Simulation summary

Q: What does r2SCAN give for a disordered solid solution of Mn0.5Sc0.5Ni (Pm-3m)?
A: The mean absolute spin magnetic moment within Mn atomic spheres is 3.80 μ_B, the mean absolute spin magnetic moment within Sc atomic spheres is 0.08 μ_B and the mean absolute spin magnetic moment within Ni atomic spheres is 0.59 μ_B.

Q: What does HSE06 give for a vacancy–F defect pair (V_Sc–F_O) in cubic scandium(III) oxide (Ia-3) (remark: the host may rearrange around F_O–v_Sc(+2); the host may rearrange around v_Sc(+1))?
A: The binding energy Eb (> 0 is attractive) for (F_O–V_Sc) (q = +2) from F_O (q = +1) + V_Sc (q = +1) is 0.60 eV.

Task: estimate the r²SCAN+U result for the (001) surface of tetragonal Ba2CrO3F (P4/nmm) (F termination above Ba, from the bulk band edges).
Answer: VBM depth below vacuum 2.2 eV

Q: What does r2SCAN give for the (001) surface of monoclinic Sr2ScSbO6 (2 O termination above ScSb, from the bulk band edges)?
A: The VBM depth below vacuum is 6.1 eV.

Q: What does r²SCAN+rVV10 give for the (010) surface of Cd4Te3Se (Pmm2) (ending in CdSe over CdTe and, on the other side, ending in CdTe over CdTe and CdTe)?
A: The surface energy γ̄ (mean of top and bottom surfaces) is 0.41 J/m² and the isotropic part of the mean tensile surface stress is 0.2 N/m.

Task: estimate the r2SCAN result for a neutral Au monovacancy in δ-AuSn (Au-rich regime).
Answer: energy of formation with atoms fixed at their unrelaxed positions 0.76 eV

Q: What does HSE06 give for O on C's site next to O on C's site in 3C-SiC (F-43m)?
A: The total magnetic moment in charge state +4 is 0 μ_B and the total magnetic moment in charge state +2 is 0 μ_B.

Task: estimate the r²SCAN with HSE06 band edges result for Ga-site Sn in tetragonal Cu3Ga3SiSe8 (P-4) (2g (0, 0.5, 0.74)).
Answer: ZPL for capture of a valence-band hole (initial charge state 0) 1.33 eV, structural relaxation energy after a defect of charge 0 captures a hole 0.25 eV, mean energy of the phonons coupled to hole capture by a centre of charge 0 24 meV, Huang–Rhys factor (lower bound) for hole capture in the 0 charge state 10.1, classical hole capture barrier (q = 0) 1.20 eV and Eem (radiative h⁺ capture, initial charge 0) 1.09 eV

Task: estimate the r²SCAN+rVV10 with HSE06 band edges result for a Cd monovacancy in tetragonal MgCd2ZnTe4 (I-4) (Wyckoff position 2c at (0, 0.5, 0.25), growth conditions giving the defect its lowest formation energy) (remark: further charges may be stable).
Answer: midgap formation energy 1.16 eV

Q: What does HSE06 give for the (010) surface of triclinic Mg3Fe4V6O24 (P-1) (O (out of FeO3) termination above FeO2 (out of FeO3) and V, from the bulk band edges)?
A: The VBM depth below vacuum is 8.5 eV.

Q: What does DD-RSH-CAM give for a Se monovacancy in monoclinic InSbSe (Pm) (1b (0.08, 0.5, 0.81)) (remark: further charges may be stable)?
A: The charge-state transition level (0/+2) referenced to the VBM is 0.00 eV, the charge-state transition level (0/+2) under the CBM is 1.60 eV, the acceptor ionization energy (−1/0) is 1.44 eV and the charge-state transition level (−1/0) under the CBM is 0.16 eV.

Task: estimate the r2SCAN result for a random alloy of Ga1.5Rh0.5O3 (R-3c).
Answer: average gallium–oxygen nearest-neighbour (NN) separation 2.01 Å and average rhodium–oxygen nearest-neighbour (NN) separation 2.04 Å

Q: What does r²SCAN+rVV10 give for the (212) surface of triclinic AuSnF6 (P-1) (F termination above 2 F)?
A: The surface energy σ is 0.6 J/m².

Task: estimate the r²SCAN with HSE06 band edges result for an In antisite on the Cu site in tetragonal Cu2InGaS4 (I-4) (Wyckoff position 2c at (0, 0.5, 0.25), growth conditions giving the defect its lowest formation energy).
Answer: defect formation energy at the valence band maximum (q = +2) -0.67 eV, defect formation energy at the valence band maximum (q = 0) 1.93 eV, defect formation energy at the valence band maximum (q = -1) 4.04 eV and defect formation energy at the valence band maximum (q = -2) 6.05 eV

Q: What does r²SCAN with HSE06 band edges give for a La monovacancy in orthorhombic LaTa3O9 (Pnma)?
A: The charge-state transition level (−1/+1) referenced to the VBM is 1.08 eV, the charge-state transition level (−1/+1) under the CBM is 3.21 eV, the charge-state transition level (−3/−1) referenced to the VBM is 1.09 eV and the charge-state transition level (−3/−1) under the CBM is 3.20 eV.

Task: estimate the r²SCAN with HSE06 band edges result for Cl on F's site in RhF3 (R-3c) (in the growth that favours it most).
Answer: defect formation energy at the valence band maximum (q = +1) 0.63 eV and defect formation energy at the valence band maximum (q = 0) 0.70 eV

Task: estimate the r2SCAN result for the (100) surface of Y2NiCu (Amm2) (ending in YCu over YNi).
Answer: E_vac − EF 3.3 eV

Q: What does r2SCAN give for a neutral O vacancy in Sr2LaTa3O11 (Immm) (site 4j at 0.5 0 0.12, O-rich)?
A: The energy of formation with atoms fixed at their unrelaxed positions is 6.54 eV and the variation of the total magnetic moment is 0.0 μ_B.

Task: estimate the r2SCAN result for the (100) surface of tetragonal LaMgGe (P4/nmm) (a half-occupied layer of LaMgGe termination above LaMgGe).
Answer: surface energy σ 1.1 J/m²

Task: estimate the r²SCAN+rVV10 result for a neutral Te monovacancy in rhombohedral Ge4TeSe3 (R3m) (Te-rich regime).
Answer: variation of the total magnetic moment 0.0 μ_B

Q: What does r²SCAN+rVV10 give for rhombohedral TaSeS (R3m)?
A: The density of states at the Fermi level with spin-orbit coupling is 0.59 per eV per atom.

Task: estimate the r2SCAN result for the (110) surface of CaCu4Al8 (I4/mmm) (ending in half a plane of CaCu2 over 2 Al).
Answer: tensile surface stress τ averaged over in-plane directions 1.1 N/m

Q: What does r2SCAN give for Na migration by the interstitial mechanism in MgO (rock-salt, charge +1) (remark: this method missed its lab check)?
A: The migration energy Em for 3D transport is 0.34 eV.

Task: estimate the r2SCAN result for the (110) surface of Y6Pt13Al4 (Im-3m) (ending in half a plane of Al over Pt).
Answer: surface energy σ 1.7 J/m²